Calculated properties

Crystal; System; Functional; Remark; gas-phase electronic contribution to the activation free energy at 25 °C [kJ mol⁻¹]; Implicit solvation contribution to the free energy barrier at 25 °C [kJ mol⁻¹]; Zero-point energy contribution to the Gibbs free energy of activation at 25 °C [kJ mol⁻¹]; Thermal correction to ΔH‡ at 25 °C (ZPE not included) [kJ mol⁻¹]; Entropic barrier −TΔS‡ at 25 °C [kJ mol⁻¹]
the aqueous cleavage of the Si-Si bond of SiF-Si under the dimer of a nine-atom cage cut from Si(100) and capped with H (a cluster model of silicon) by F⁻; 3 further explicit waters, etchant at 1 mol/L, associative path; ωB97M-V/SMD//B3LYP-D4; "this method missed its lab check; rough, as its top isn't a saddle"; -92.5; 92.7; 4.2; -0.2; 58.4
aqueous cleavage of the Si-O bond of Si(OSi(OH)3)(OH)2-OSi(OH)3 (a cluster model of SiO2) by HF2⁻; 3 added explicit waters, c(etchant) = 1 mol/L, along the associative path; ωB97M-V/SMD//B3LYP-D4; this method missed its lab check; -18.5; 49.8; 3.9; -5.4; 12.7
the aqueous cleavage of the Si-N bond of Si(OH)2F-NHSiH3 (a cluster model of silicon nitride) by HF2⁻; 3 further explicit waters, etchant at 1 mol/L, associative path; ωB97M-V/SMD//B3LYP-D4; "this method missed its lab check; ωB97M-V's Si-N barriers are far below those from measured etch rates"; -113.8; 81.0; 10.6; -4.2; 62.3
breaking of the silicon-silicon bond in Si(SiH₃)₂(OH)-SiH₃ (a molecular model of silicon) by HF under aqueous conditions; 6 added explicit waters, c(etchant) = 1 mol/L, along the associative path; ωB97M-V/SMD//B3LYP-D4; this method missed its lab check; 27.8; -4.5; 12.5; -2.6; 60.1
Si-N bond breaking in silicon nitride (modeled by the cluster Si(OH)₃-N(SiH₃)₂) by an aqueous etchant of HF plus HCl; explicit solvation by 3 extra waters, 1 molar etchant in preassociated form, associative channel; ωB97M-V/SMD//B3LYP-D4; "this method missed its lab check; ωB97M-V's Si-N barriers are far below those from measured etch rates"; -60.3; 37.2; 15.2; -2.0; 59.8
aqueous cleavage of the Si-O bond of Si(OH)3-OPO(OH)2 (a cluster model of phosphosilicate glass) by water (helped by H3PO4); 3 added explicit waters, c(etchant) = 1 mol/L, along the associative path; ωB97M-V/SMD//B3LYP-D4; this method missed its lab check; 2.2; 32.4; 3.7; -2.1; 4.5
water-induced Si–F scission in Si(OH)₃-F under aqueous conditions; associative pathway in pure water, 3 extra explicit H2O; ωB97M-V/SMD//B3LYP-D4; this method missed its lab check; 13.1; 3.8; 11.1; -5.2; 53.3
hydrolytic Si–N scission by the acid H₃O⁺(aq) in a Si(OH)₃-NHSi(OH)₃ cluster representing silicon nitride; 3 added explicit waters, c(etchant) = 1 mol/L, along the associative path; ωB97M-V/SMD//B3LYP-D4; "this method missed its lab check; ωB97M-V's Si-N barriers are far below those from measured etch rates"; -103.3; 63.8; 18.6; -4.5; 63.8
aqueous cleavage of the Si-O bond of Si(CH3)-O at a corner of the cage Si4O6, whose other corners bear H (a cluster model of a low-k organosilicate) by acid hydrolysis with H3O⁺; with 3 extra water molecules treated explicitly, 1 mol L⁻¹ etchant, direct pathway involving no adduct; ωB97M-V/SMD//B3LYP-D4; "this method missed its lab check; probably too high, as the hydronium must stay beside the bond"; -9.3; 36.7; -0.5; -0.1; 52.1
the aqueous cleavage of the Si-O bond of Si(OSiH3)2(CH3)-OSiH3 (a cluster model of a low-k organosilicate) by water (helped by H2PO4⁻); 3 further explicit waters, etchant at 1 mol/L, associative path; ωB97M-V/SMD//B3LYP-D4; this method missed its lab check; -5.4; 29.4; -1.5; -3.0; 65.2
the aqueous cleavage of the Si-Sn bond of SiH2(OH)-SnH3 (a cluster model of SiGeSn) by water; 3 further explicit waters, in pure water, direct path with no adduct; ωB97M-V/SMD//B3LYP-D4; this method missed its lab check; 121.6; -101.9; -3.8; -0.8; 40.8
F⁻-induced Si–Ge bond scission in the SiGe model cluster Si(GeH₃)F₂-GeH₃ in water; 3 added explicit waters, c(etchant) = 1 mol/L, along the associative path; ωB97M-V/SMD//B3LYP-D4; "this method missed its lab check; ωB97M-V's barriers for Ge and SiGe are far above those from measured etch rates"; 50.8; -4.6; -5.4; -0.2; -0.4
aqueous cleavage of the Si-N bond of Si(NH2)3-NHSiH3 (a cluster model of silicon nitride) by water (helped by acetic acid); 3 added explicit waters, c(etchant) = 1 mol/L, along the associative path; ωB97M-V/SMD//B3LYP-D4; "this method missed its lab check; ωB97M-V's Si-N barriers are far below those from measured etch rates"; 68.8; -109.4; 12.6; -0.5; 53.8
the aqueous cleavage of the In-N bond of In(OH)2(H2O)-NHIn(OH)2(H2O) (a cluster model of InN) by OH⁻; 3 further explicit waters, etchant at 1 mol/L, hydrolysis; ωB97M-V/SMD//B3LYP-D4; "this method missed its lab check; the metal has fewer neighbors than in many solids, so may react far more easily than its film; the metal may hold too few waters; ωB97M-V's barriers on metals are below measured ones; forms with a further bridge, which can be much lower, were left out"; 41.8; 20.7; -5.7; -0.8; 0.6
aqueous-phase Si–Cl bond breaking by F⁻ attack on a Si(SiH₃)₃–Cl cluster representing silicon after halogen etching; 1 further explicit water, etchant at 1 mol/L, associative path; ωB97M-V/SMD//B3LYP-D4; "this method missed its lab check; rough, as its top isn't a saddle; with so few waters the separated reactants lie too high, so the etchant seems too reactive"; 103.9; -52.2; -4.9; 1.4; -6.9
the aqueous cleavage of the Si-N bond of Si(OH)2-NH in the ring Si(OH)2NH(SiH2NH) (a cluster model of silicon nitride) by water; 3 further explicit waters, in pure water, associative path; ωB97M-V/SMD//B3LYP-D4; "this method missed its lab check; ωB97M-V's Si-N barriers are far below those from measured etch rates"; -5.8; -14.6; 15.6; -4.0; 51.8
SiH(GeH₃)₂–GeH₃ + H2O (aqueous Si–Ge cleavage, SiGe cluster model); associative pathway in pure water, 3 extra explicit H2O; ωB97M-V/SMD//B3LYP-D4; "this method missed its lab check; ωB97M-V's barriers for Ge and SiGe are far above those from measured etch rates"; 136.0; -62.0; -0.4; -0.8; 46.7
acid hydrolysis of the Si–C bond in the SiCN cluster model Si(NH₂)₃-CH₂SiH₃ by aqueous H₃O⁺; 3 added explicit waters, c(etchant) = 1 mol/L, along the associative path; ωB97M-V/SMD//B3LYP-D4; "this method missed its lab check; probably overstates the barrier, as another protonated group would leave first"; 235.3; -81.7; -11.2; -2.1; 2.3
the aqueous cleavage of the Si-O bond of Si(OH)3-OSn(OH)3 (a cluster model of a silicate of Sn) by HF2⁻; 3 further explicit waters, etchant at 1 mol/L, associative path; ωB97M-V/SMD//B3LYP-D4; "this method missed its lab check; the metal has fewer neighbors than in many solids, so may react far more easily than its film; the metal may hold too few waters; forms with a further bridge, which can be much lower, were left out"; 57.0; -11.3; -3.8; -1.1; 2.4
aqueous Si-F bond hydrolysis in the fluorinated SiO₂ cluster model Si(OSiH₃)(OH)₂-F with HF assistance; 3 added explicit waters, c(etchant) = 1 mol/L, along the associative path; ωB97M-V/SMD//B3LYP-D4; this method missed its lab check; 4.0; -1.9; 13.0; -5.3; 65.4
the aqueous oxidation of the Ge-Ge bond of Ge(GeH3)2F-GeH3 (a cluster model of germanium) by H2O2; 3 further explicit waters, etchant at 1 mol/L, multistep oxidation; ωB97M-V/SMD//B3LYP-D4; "this method missed its lab check; ωB97M-V's barriers for Ge and SiGe are far above those from measured etch rates"; 50.1; 29.9; 0.1; 0.8; 52.9
the aqueous cleavage of the Sc-O bond of Sc(OH)2(H2O)-OSc(OH)2(H2O) (a cluster model of Sc2O3) by H2O2 (keeping its O-O bond); 3 further explicit waters, etchant at 1 mol/L, a path on which the metal first binds the new group; ωB97M-V/SMD//B3LYP-D4; "this method missed its lab check; the metal has fewer neighbors than in many solids, so may react far more easily than its film; the metal may hold too few waters; ωB97M-V's barriers on metals are below measured ones; forms with a further bridge, which can be much lower, were left out"; -20.2; 63.5; -0.1; -6.5; 12.3
HCl-mediated Zr–O bond scission in the ZrO₂ model cluster Zr(OH)₂F-OZr(OH)₃ in water; reactants plus 3 explicit H2O, preformed etchant complex conc. 1 M, incoming group attaches to the metal first; ωB97M-V/SMD//B3LYP-D4; "this method missed its lab check; the metal has fewer neighbors than in many solids, so may react far more easily than its film; the metal may hold too few waters; ωB97M-V's barriers on metals are below measured ones; forms with a further bridge, which can be much lower, were left out"; 64.7; -9.9; -2.9; -2.0; 3.9
cleavage of the Al–O bond by H₂O₂ (O–O bond retained) in water for the Al(OH)₂(H₂O)-OAl(OH)₂(H₂O) cluster model of Al₂O₃; extra explicit waters: 3, etchant: 1 M, path: new group binds to the metal first; ωB97M-V/SMD//B3LYP-D4; "this method missed its lab check; the metal has fewer neighbors than in many solids, so may react far more easily than its film; the metal may hold too few waters; ωB97M-V's barriers on metals are below measured ones; forms with a further bridge, which can be much lower, were left out"; 78.0; -29.7; 1.4; -5.9; 12.1